Simulation summary

HSE predicts that Ga on Si's site next to Sn on Si's site in alpha-quartz SiO2 [P3221] (remark: the host may rearrange around Ga_Si–Sn_Si(+1)) has a complex binding energy (energy released on pairing) for Ga_Si• + Sn_Si× → (Ga_Si-Sn_Si)• of 0.17 eV.
HSE predicts that In_Hf–Si_Hf in monoclinic HfO₂ (remark: the host may rearrange around In_Hf–Si_Hf(+2); the host may rearrange around In_Hf(+1)) has a complex binding energy (energy released on pairing) for Fermi level at the host's own trapped hole's level of 0.49 eV.